Simulation summary

formula & space group & case & theory & lowest zone-center optical phonon frequency (negative if imaginary) [cm^-1] \\
\hline
TaTi2S5Se & P3m1 & - & rVV10 & 18.75 \\
YAlC & Cmcm & - & PET-OMat-S (machine-learned potential) & 146.5 \\
ZrHf2NbN4 & P4/mmm & - & SevenNet-0 (machine-learned potential) & -66.35 \\
InGeTe2 & R-3m & +1% [1-100] uniaxial strain & HSE & 18.85 \\
NbW2S4 & C2/m & - & GGA-PBEsol & 134.2 \\
YSeO & Cmce & - & HSE & 72.47 \\
TaRu5Si4 & P4/mmm & at 8 GPa & r²SCAN & 40.87 \\
beta-WP2 & - & (001) plane strained biaxially by +2% & GGA-PBEsol & 155.8 \\